Sr2AgAl in P21/m, (010) surface, 4.7 Å film by r2SCAN => surface energy 0.62 J/m²
FI2La in No. 194 by rev-vdW-DF2 => mean electron effective mass 1.30 electron masses
CN2Ti9Zn3 in No. 164 by PET-MAD-S 1.6 (machine-learned potential) => shear modulus (Hill average) 54.67 GPa, Young's modulus (Hill average) 146.6 GPa, highest zone-centre vibration of the computed cell 736.8 cm⁻¹, energy of mixing from Ti3ZnN and Ti3ZnC in the Pm-3m structure -4.408 meV/atom, Poisson's ratio (Hill average) 0.341, longitudinal speed of sound in a polycrystal 6.497 km/s
Ag5Cu4 in No. 139, (101)-oriented surface, 11.3 Å film by r²SCAN+SOC => work function 4.22 eV
Ba2IrRh3Sn4 in No. 115, Sb_{Sn} (site 2 of 3), 1 in 16 by HSE06 => density of states within about 0.4 eV of the Fermi level 0.472 states/eV per atom
BaBiO6SnSr in No. 216 by TPSS (remark: doubtful: the cell and its end members may not have kept one structure) => energy of mixing from Ba2SnBiO6 and Sr2SnBiO6 in the Fm-3m structure 1.854 meV/atom
CrMn2C in Cmcm, (110) surface, 7.6 Å film by r2SCAN (remark: doubtful) => calculated band gap 0.00 eV
Al2Au2U in No. 67 by SevenNet-0 (machine-learned potential) (remark: not the ground state; without LO-TO splitting) => highest zone-center phonon frequency 370 cm⁻¹
PRuTa in No. 62, neutral Ru_{Ta}, 24-atom cell, from the pure elements by vdW-DF (remark: doubtful: it includes the strain energy of another functional's geometry) => formation energy 0.91 eV
Pt4Rb2S3Se3 in No. 1 by PBEsol => mean electron effective mass 0.40 electron masses
NiPt3S4 in Fmmm by HSE06 => calculated band gap 1.24 eV
Se3Y2 in No. 12, neutral Va_{Se} (site 2 of 2), 30-atom cell, Se-rich by r2SCAN => formation energy 4.71 eV
BaCaGa in No. 129, (101)-oriented surface, 4.3 Å film by vdW-DF3-opt2 => work function 2.62 eV
SrMoN3 in P1, V substituting for Mo (site 1 of 2), 1 in 6 by TASK => net spin moment of the cell 1 μB, largest spin moment on one atom 0.312 μB
Hf4ZnInN2 in P-6m2, neutral In-on-Zn antisite, 32-atom cell by PBEsol => density of states within about 0.4 eV of the Fermi level 0.324 states/eV per atom
AsAu4Ba2P3Sr2 in No. 5 by r2SCAN => volume 25.0 Å³ per atom